Calculated properties

Si0.5Ge0.5(100)-(2×1), with one Cl on each dimer atom, etch step (*Si)SiCl3 + *Ge-Cl → *Si-*Ge + SiCl4(g), where the two that stay were already bonded before the step (SiCl4 leaving, with a neighbour's Cl; once the site has reacted with 2 HCl), at the Si that starts bonded to Cl at 2.04, Cl at 2.04, Cl at 2.04 and Si at 2.38 Å, whose 2.38 Å bond breaks, 1.22 nm² cell by r2SCAN+rVV10 (remark: includes the strain of a crowded layer; one random arrangement of the alloy) -> Si-Cl distance at the transition state (a bond that the reaction forms) 2.29 Å, germanium–chlorine separation in the transition state for the bond that breaks 2.36 Å, TS bond distance of the Si–Si bond cleaved in the reaction 3.33 Å